DFT results

With HSE06 hybrid DFT, we obtain for monoclinic RbB18N18(N3) (space group Pm) a computed Eg^SOC of 4.71 eV.